Simulation summary

We ran DFT (LDA) on M-DyNbO₄ and found that its maximum local spin moment is 4.883 μ_B. We ran r2SCAN+D3(BJ) on Va_Ru⁰ in cubic V₆RuPd (Pm3̄) (cell size N_atoms = 32) and found that its electronic DOS in a window of about ±0.4 eV centered on the Fermi energy is 1.044 states/eV per atom. When a two-dimensional crystal of As₄S₃Te₃ is calculated with DFT-PBEsol (remark: doubtful), the EA is 5.03 eV. We ran DFT (r2SCAN) on tetragonal Y₂Pt₄InGa₃ (P4̄m2) and found that its electronic DOS in a window of about ±0.4 eV centered on the Fermi energy is 0.467 states/eV per atom. When monoclinic Ho₂CP₂O₂ (C2/m) is calculated with hybrid DFT (HSE06), the maximum local spin moment is 3.951 μ_B. When B2 MnPd is calculated with DFT-PBEsol, the electronic DOS in a window of about ±0.4 eV centered on the Fermi energy is 0.665 states/eV per atom and the maximum local spin moment is 3.849 μ_B. In the lab, MnPd (CuAuI type, P4/mmm) shows an ordered moment of 4.4 μB (for Mn, 298 K, neutron diffraction). We ran DFT-PBEsol on tetragonal Hf₂In₄Ga (P4/mbm) and found that its E_form is -0.25 eV per atom. We ran DFT (r2SCAN) on monoclinic Hf₄Te₃Se (C2) and found that its average distance d_avg from Se to the 6 nearest atoms is 2.804 Å and its average distance d_avg from Te to the 6 nearest atoms is 2.862 Å. When Teᵢ⁰ in monoclinic Ga₈Te₃Se₅ (Pm) (cell size N_atoms = 32) is calculated with TPSSh, the theoretical max. energy gap near E_F is 1.094 eV and the theoretical gap between the highest occupied and lowest unoccupied levels is 1.094 eV. When La_V in 1T-VSe₂ (on 1 of 9 sublattice sites) is calculated with r2SCAN+D3(BJ), the substitution energy E_sub is -0.85 eV. When v_O⁰ (next to 2 Ca and 4 Mg) in tetragonal Ca₃MgO₄ (P4/mmm) (cell size N_atoms = 32) is calculated with r2SCANh, the theoretical max. energy gap near E_F is 2.615 eV and the theoretical gap between the highest occupied and lowest unoccupied levels is 1.694 eV. We ran DFT (r2SCAN) on monoclinic SnGe₂Si₃N₈ (Cc) (remark: doubtful) and found that its reciprocal of the direction-averaged inverse hole effective mass is 1.385 mₑ.